Simulation summary

We ran PET-MAD (a learned potential that was trained on r²SCAN), at its own relaxed structure and not DFT's on K$_2$SiO$_3$ (#14) and found that its E$_f$ is -2.54 eV/atom. In experiments on K2SiO3 (phase not stated), the formation enthalpy is -365.9 kcal/mol (298 K).